Q: What does rMS-RPBEl give for MnSnSb2O8 in Cmmm (remark: not the ground state; doubtful: it includes the strain energy of another functional's geometry)?
A: The E_f is -1.36 eV per atom.